[LDA] Mg3In2SnO8 (Cm), neutral O vacancy (site 6 of 8), 28-atom cell, from the pure elements (remark: doubtful: it includes the strain energy of another functional's geometry): energy of formation = 4.05 eV
[BLYP] Fr2MgH4 (I4/mmm), neutral H interstitial, 35-atom cell, from the pure elements (remark: doubtful: it includes the strain energy of another functional's geometry): energy of formation = 2.53 eV
[GGA-PBEsol] Lu3AlO6 (R-3), neutral Al(Lu), 40-atom cell, from the pure elements: energy of formation = 2.59 eV
[GGA-PBEsol] Sr2CuO2ClI (I4mm), neutral Cu(Sr) (site 2 of 2), 35-atom cell, from the pure elements: energy of formation = 6.62 eV
[rev-vdW-DF2] Rb2PdF5 (P4/mmm), neutral V(F) (6-fold site), 32-atom cell, from the pure elements (remark: doubtful: it includes the strain energy of another functional's geometry): energy of formation = 2.53 eV
[GGA-PBEsol] AgAt (F-43m), neutral V(Ag), 32-atom cell, At-rich: energy of formation = -0.24 eV
[r²SCAN] Zr6C5O (C2/m), neutral Zr vacancy (site 1 of 2), 36-atom cell, from the pure elements: energy of formation = 6.99 eV
[GGA-PBEsol] Mg2TaAlB8 (P6/mmm), neutral Mg(Al), 48-atom cell, from the pure elements: energy of formation = 0.13 eV
[WC] Fe5Co6Si (Immm), neutral V(Co) (14-fold site), 24-atom cell, from the pure elements (remark: doubtful: it includes the strain energy of another functional's geometry): energy of formation = 1.59 eV
[GGA-PBEsol] Nb5WC2N4 (P3m1), neutral V(Nb) (site 4 of 5), 48-atom cell, from the pure elements: energy of formation = 4.33 eV
[r²SCAN] CaZrF6 (Cmme), neutral V(Ca), 32-atom cell, from the pure elements: energy of formation = 14.95 eV
[r2SCAN+SOC] CdHgZn5Te7 (R3m), neutral Hg(Zn) (site 1 of 5), 42-atom cell, from the pure elements (remark: doubtful: it includes the strain energy of another functional's geometry): energy of formation = 0.65 eV
[LDA] HgGa2Se3Te (P1), neutral Te vacancy, 35-atom cell, from the pure elements (remark: doubtful: it includes the strain energy of another functional's geometry): energy of formation = 2.12 eV
[HSE] Mg2Rh2Zn (P4/mbm), neutral Mg(i), 40-atom cell, from the pure elements (remark: doubtful: it includes the strain energy of another functional's geometry): energy of formation = -0.18 eV
[GGA-PBEsol] BaY2O4 (Fd-3m), neutral V(Ba), 28-atom cell, from the pure elements: energy of formation = 8.80 eV
[HSE] CaGe2 (P-3m1), neutral V(Ge) (site 3 of 4), 36-atom cell, Ge-rich (remark: doubtful: it includes the strain energy of another functional's geometry): energy of formation = 2.33 eV
[r²SCAN] NbTi2C3 (P-3m1), neutral H(i), 24-atom cell, from the pure elements: energy of formation = 1.15 eV
[GGA-PBEsol] NbMnCoGa (F-43m), neutral V(Mn), 32-atom cell, from the pure elements: energy of formation = 0.05 eV
[PET-OMat-S (machine-learned potential)] Ba2CdSe2F2 (P-4m2), neutral Se vacancy, 28-atom cell, from the pure elements: energy of formation = 2.75 eV
[r²SCAN] Ga8N7P (Cm), neutral V(Ga) (site 2 of 6), 32-atom cell, from the pure elements: energy of formation = 4.15 eV
[r²SCAN] ordered Sn0.3125Ge0.3125Si0.375 (P3m1), neutral V(Ge) (site 3 of 5), 48-atom cell, from the pure elements (remark: doubtful): energy of formation = -0.31 eV
[GGA-PBEsol] BaYF5 (P4/mmm), neutral V(Ba), 28-atom cell, from the pure elements: energy of formation = 13.39 eV
[PET-OMAD-S (machine-learned potential)] InSb2Se, neutral Se(In) in a sheet, 36-atom cell, from the pure elements: energy of formation = 1.65 eV
[rVV10] In2GaSe3 (C2/m), neutral V(In) (next to 1 In and 3 Se), 36-atom cell, from the pure elements: energy of formation = 2.75 eV